Crystal & Space group & System & Theory & Remark & Result \\
\hline
amorphous In-Ga-Zn oxide (In:Ga:Zn = 2:3:1) & - & H atom (of a hydroxyl; nearest O at 0.975 and 1.94 Å; its O has Ga at 1.88 Å (which has 4 O), In at 2.15 Å (6 O)) at interstitial H (charge +1; as a hydroxyl; nearest metals Ga at 2.4 Å, Ga at 2.6 Å, In at 2.7 Å, Ga at 2.8 Å and Ga at 3.0 Å) & r²SCAN & such values missed their lab check, which had only other elements; a learned potential made the glass & ²H quadrupolar coupling constant (C_Q) 0.259 MHz; η (EFG) 0.08 \\
reaction SiH4* + Cl* → SiH3* + HCl* on Si-terminated Mo3Si(110) precovered with 8.9 Cl per nm² & - & lateral cell area: 1.35 nm² & r2SCAN+rVV10//rev-vdW-DF2 & not checked against measurements; the layer rearranges into a higher form than its reference, and a lower one may exist & ΔE of reaction with adsorbates at infinite separation 0.45 eV \\
monoclinic HfO2 & P2_1/c & zirconium-magnesium pair (Zr_Hf–Mg_Hf), charge -2, atom: Mg with 7 O at 2.02 to 2.50 Å, part of the defect & r²SCAN & - & net Bader charge on Mg in the ground state 1.71 e \\
bare Cu(100) & - & ordered monolayer of the alkyne C8H6 (R-C≡CH → RCC* + ½ H2, R = phenyl), 3.94 molecules per nm², 2 per cell & rev-vdW-DF2 & this kind of calculation missed its lab check; such changes were mostly too negative & coating-induced work function change -1.35 eV \\
In-Ga-Zn oxide (amorphous, 1:3:6 metal atomic ratio) & - & Ga atom (bonded to 4 O; 3.55 Å from the defect) at an O vacancy (charge 0; the missing O was bonded to 2 Ga and 1 Zn; nearest metals Ga at 1.5 Å, Ga at 1.6 Å, Zn at 2.4 Å, Ga at 3.3 Å and Zn at 3.5 Å) & r²SCAN & not checked against measurements; a learned potential made the glass; with the core hole its sign may differ & Ga 1s binding energy shift without final-state effects, relative to the Ga average in the defect-free film -0.51 eV; change in the atom's initial-state Ga 1s binding energy on introducing the defect 0.02 eV \\
the reaction SiIOH* → OH* + SiI* on Si-terminated tetragonal MoSi2(112) & - & - & rev-vdW-DF2 & - & O–Si distance in the transition state, breaking bond 1.77 Å; magnitude of the imaginary vibrational wavenumber at the saddle point, slab kept rigid 114 1/cm; q_Bader(ads) at the TS -0.30 e; ZPE correction to the forward barrier -0.02 eV \\
InN(0001) with co-adsorbed H on surrounding sites & - & reaction OH* + H* → H2O(g) (recombinative desorption) at two neighbouring top atoms (In-OH and In-H), θ(H) = 3/4, in-plane cell area 1.30 nm² & HSE06-D3(BJ)//r2SCAN+rVV10 & not checked against measurements; the surface rearranged as it relaxed & overall reaction energy, products separated 1.37 eV \\
amorphous In-Ga oxide (In:Ga = 1:2) & - & Ga atom (with a share of the trapped electrons; neighbours O at 1.84, 1.95 and 2.05 Å; nearest metal Ga at 2.63 Å; 1.49 Å from the defect) at an O vacancy (charge 0; the missing O was bonded to 3 Ga; nearest metals Ga at 1.5 Å, Ga at 1.5 Å, Ga at 2.4 Å, Ga at 3.0 Å and Ga at 3.0 Å) & HSE06 on r2SCAN geometries & such values missed their lab check; a learned potential made the glass & gallium-71 quadrupolar coupling C_Q -33.9 MHz; η (EFG) 0.43 \\
TaAl3 & I4/mmm & tI8 D0₂₂, stretched along [101] under uniaxial stress & r²SCAN & - & Ta-Al bond length (most elongated bond of this type) under a tensile strain of 0% 2.861 Å; Ta-Al bond length (most elongated bond of this type) under a tensile strain of 1% 2.888 Å; Ta-Al bond length (most elongated bond of this type) under a tensile strain of 2.5% 2.931 Å; Ta-Al bond length (most elongated bond of this type) under a tensile strain of 5% 3.005 Å; Ta-Al bond length (most elongated bond of this type) under a tensile strain of 7.5% 3.083 Å; Ta-Al bond length (most elongated bond of this type) under a tensile strain of 10% 3.167 Å \\
nitrided SiO2 on Si0.75Ge0.25(110) pseudomorphic to Si & - & O atom (bonded to 2 Si at 1.60 to 1.66 Å with an angle of 157°; 3.1 Å from the defect's centre; 0.7 Å into the amorphous SiO2 from the interface) at a Si dangling bond (backed by two Si and one Ge) (charge -1; 0.3 Å into the Si0.75Ge0.25 from the interface) in a stack & r2SCAN ΔSCF on HSE06 geometries & atoms' shifts narrowly missed their lab check; one small model of the interface & O 1s binding energy shift relative to the average inside the defect-free amorphous SiO2 -1.47 eV \\
the reaction SiFCH3* → SiCH3* + F* on Si-terminated ZrSi2(021) (axes c < a < b) & - & - & optB88-vdW//rev-vdW-DF2 & the same calculation in rev-vdW-DF2 missed its lab check; the barrier may be too low, as DFT didn't follow the whole path & barrier height from the adsorbed reactant to the transition state 0.53 eV \\
a-InZnO (In:Zn = 1:1) & - & O atom (bonded to 3 In; 3.17 Å from the defect) at an O vacancy (charge 0; the missing O was bonded to 1 In and 2 Zn; nearest metals In at 1.2 Å, Zn at 1.8 Å, Zn at 1.8 Å, In at 3.4 Å and Zn at 3.5 Å) & HSE06 on r2SCAN geometries & such values missed their lab check; a learned potential made the glass & ¹⁷O NMR quadrupolar coupling parameter C_Q 5.68 MHz \\
a-GaZnO (Ga:Zn = 1:1) & - & O atom (bonded to 2 Ga and 1 Zn; 3.74 Å from the defect) at an O vacancy holding one H (charge +1; as H on metal; the missing O was bonded to 2 Ga and 1 Zn; nearest metals Ga at 1.8 Å, Zn at 2.0 Å, Ga at 2.8 Å, Ga at 3.5 Å and Ga at 3.6 Å) & r²SCAN & such values missed their lab check; a learned potential made the glass & ¹⁷O NMR quadrupolar coupling parameter C_Q 5.62 MHz; η (EFG) 0.15 \\
SiH3Cl adsorbed on Si-terminated TaSi2(10-12) precovered with 7.9 Br per nm² & - & lateral cell area: 1.53 nm² & r2SCAN+rVV10//rev-vdW-DF2 & the same calculation in rev-vdW-DF2 missed its lab check on clean surfaces; the surface itself rearranges; an adsorbed state may be short-lived; it may split as it lands; the layer has a lower arrangement that the search missed; may include a further rebuilding of the surface; it binds differently on the clean surface & ΔΔE_ads vs. clean surface (positive = weaker binding) 0.76 eV \\
hydroxylated β-Ga2O3(010), with 5.8 terminal OH and 5.8 bridging OH per nm² & - & reaction O-H* + Ta(NMe2)5 → O-Ta(NMe2)4* + HNMe2 (first ligand exchange), 1.37 nm² cell & HSE06-D3(BJ)//r2SCAN+rVV10 & not checked against measurements; other bonds change too & net reaction energy including product desorption, from separated reactants to separated products -0.82 eV; reaction energy ΔE, separated reactants → adsorbed products (before desorption) -1.27 eV; energy needed to release the adsorbed product into the gas phase 0.45 eV \\
pristine GaP(110) surface & - & etch step *GaF2 + HF(g) → *GaF2-F + H (on 1 P), where F is shared with Ga (HF splitting its H-F bond; once the site has reacted with 2 HF), A = 1.25 nm² per surface cell & HSE06-D3(BJ)//r2SCAN+rVV10 & not checked against measurements; a barrierless path may exist & E_act relative to an intermediate state 0.61 eV; saddle-point energy relative to the separated reactants -0.60 eV; barrier for the reverse step, starting from an intermediate 0.69 eV \\
reaction Ru(C2H5)Cp(CO)2* → RuCp(CO)2* + C2H5* on Ru(0001) precovered with 7.5 NH per nm² & - & lateral cell area: 1.59 nm² & RPBE//rev-vdW-DF2 & the layer has a lower arrangement that the search missed; the reactant is unbound in this method, so this means little & barrier height from the adsorbed reactant to the transition state 1.27 eV \\
defective BaZrO3 in the perovskite structure with 1 O vacancy and 1 Zr-site Ba per 8 f.u. & - & minimum-energy configuration among those sampled, fully optimized, P1 symmetry, a ≤ b ≤ c in pseudocubic notation & r2SCAN+rVV10 & not checked against measurements & cell parameter a 4.194 Å; b-axis length 4.238 Å; c 4.240 Å; V/f.u. 75.38 Å3; average bond angle at the anions bridging octahedra 167.7 °; largest absolute difference between a cell angle and 90° 0.2 ° \\
splitting of surface-bound RhF4 into surface-bound RhF3 and F on the Al/Rh-terminated (110) face of RhAl already carrying 7.9 adsorbed carbon atoms per square nanometer & - & lateral cell area: 1.01 nm² & r2SCAN+rVV10//rev-vdW-DF2 & this method puts whole depositions too far uphill; the surface itself rearranges; the layer rearranges into a lower form than its reference; a bond is so stretched that an adsorbate may be little more than its pieces; an adsorbed state may be short-lived; the layer rearranges into a higher form than its reference, and a lower one may exist; the layer has a lower arrangement that the search missed; may include a further rebuilding of the surface; the layer is metastable & ΔE of reaction with adsorbates at infinite separation -1.86 eV \\
F/a-Al2O3 at 7.2 F atoms nm⁻² & - & surface Al atom (bonded to F and 3 O; 1.6 Å below the adsorbate-free surface's top heavy atom) beside intact adsorbed H2O2, adsorbate coverage of 0.90 per nm² & r2SCAN ΔSCF on r2SCAN+rVV10 geometries & its lab check passed, but had no case like this; one small patch, and a learned potential made the glass; the surface is metastable, as it has a lower form; a bond of the surface opens & Al 2p3/2 core-level shift with respect to the substrate line -0.11 eV; initial-state Al 2p3/2 chemical shift referenced to the substrate signal -0.57 eV; final-state contribution to the Al 2p3/2 core-level shift relative to the substrate peak 0.46 eV \\
non-crystalline HfOF2 & - & reaction Hf* + 4 F* + Ga(NMe2)3(g) → Hf vacancy + HfF3(NMe2)(g) + GaF(NMe2)2(g) at a top Hf atom (originally bonded to 6 F), A = 1.39 nm² per surface cell & r2SCAN+rVV10 & this method missed its lab check on which materials etch; one site of one small amorphous model & overall energy of reaction per atom etched 3.32 eV \\
amorphous In-Ga-Zn oxide (In:Ga:Zn = 5:1:3) & - & Zn atom (bonded to 4 O; 3.80 Å from the defect) at interstitial H (charge +1; as a hydroxyl; nearest metals Zn at 2.4 Å, Ga at 2.4 Å, In at 2.4 Å, In at 2.5 Å and Zn at 2.6 Å) & r²SCAN & such values missed their lab check; a learned potential made the glass & ⁶⁷Zn quadrupole coupling constant (C_Q) -37.2 MHz; η (EFG) 0.39 \\
reaction Ni(CH2CHCH2)(Cp)* → Ni(Cp)* + CH2CHCH2* on Ni/Si-terminated NiSi(111) precovered with 5.2 Cl per nm² & - & lateral cell area: 1.16 nm² & RPBE//rev-vdW-DF2 & the layer rearranges into a higher form than its reference, and a lower one may exist; the search may have missed a lower arrangement of the layer; it binds differently on the clean surface & ΔEa,app (covered − clean), with gas-phase reference states 2.43 eV \\
near-interface O interstitial in Al2O3/Ge(001) & - & 6.3 Å into the amorphous Al2O3 from interface 2, the lower (001) face of Ge against Al2O3, bonded to 1 Al + 1 O at charge 0, Fermi level at the VBM of Ge, against O2 molecules & r²SCAN & one site in one model; not checked against measurements & E^f (q = 0) 1.49 eV \\